[LDA] WMo2Cr in P4mm, (110) surface, 8.7 Å film (remark: doubtful: it includes the strain energy of another functional's geometry): specific surface energy = 3.30 J m⁻²